Formula, Symmetry, Case, Method, Remark, Result
YCuSb2, P4/nmm, "(100) surface, 4.3 Å film", HSE06, doubtful, electron affinity (EA) 4.17 eV
Mo2Ga2C, P63/mmc, "Ir substituting for Mo, 1 in 16", r2SCAN, -, cell length a 3.034 angstrom; c-axis lattice parameter 18.03 angstrom; average distance from the dopant site to its 3 nearest neighbors 2.281 angstrom; ΔV/V (per-atom volumes) -0.307 %
WMo11, "Immm, no. 71", "neutral W antisite on the Mo site (site 2 of 5), 24 atoms/cell", mBEEF, -, density of states N(E) averaged over approximately E_F ± 0.4 eV 0.596 states/eV per atom
Ti2GeN, "R-3m, no. 166", "(11-20) facet, 9.0-Å-thick slab", HSE06, doubtful: it includes the strain energy of another functional's geometry, specific surface energy 1.82 J/m^2